Formula; Space group; Case; Theory; Remark; EA [eV]; measured
Bi2Sb2Te5Se; -; isolated sheet; HSE06@PBE; doubtful; 4.11; -
InS (indium monosulfide); C2/m; isolated sheet, 5 layers thick; HSE03; -; 4.06; -
GaTaO4 (gallium tantalate); I4_1/amd; (110)-oriented surface, film thickness 4.5 Å; r2SCAN+D3(BJ)+SOC; -; 5.24; -
orthorhombic tridymite (silicon dioxide); C222_1; (110)-oriented surface, film thickness 4.3 Å; WC; -; 2.71; SiO2 (amorphous): electron affinity 0.9 eV (300 K, approximate)
t-zirconium dioxide(100) surface; -; film thickness 3.6 Å; r2SCAN; -; 2.38; ZrO2 (phase not stated): electron affinity 2.4 eV
ferroelectric sodium nitrite(110) surface; -; film thickness 12.1 Å; PBE; -; 3.35; -
BaTe (barium telluride); -; (110)-oriented film, ~10 Å thick, outermost Ba replaced by Pb; PBE0@PBE; -; 4.06; -
In2TeS(100) surface; Pmn2_1; film thickness 4.2 Å; PBEsol; -; 4.39; -